SevenNet-0 (machine-learned potential) run on orthorhombic NiPd2O4 [Cmmm, orthorhombic] (remark: doubtful: the cell and its end members may not have kept one structure) finished: energy of mixing from Ni3O4 and Pd3O4 in the Cmmm structure = 8.231 meV/atom
r²SCAN+rVV10 run on Ni2PdO4 [Cmmm] (remark: not the ground state; doubtful: the cell and its end members may not have kept one structure) finished: energy of mixing from Ni3O4 and Pd3O4 in the Cmmm structure = -171.0 meV/atom